First-principles data

- tetragonal copper dialuminide (CuAl₂) (space group I4/mcm), vanadium substituting for Al: RPBE on r2SCAN geometries μ(V) 2.03 μ_B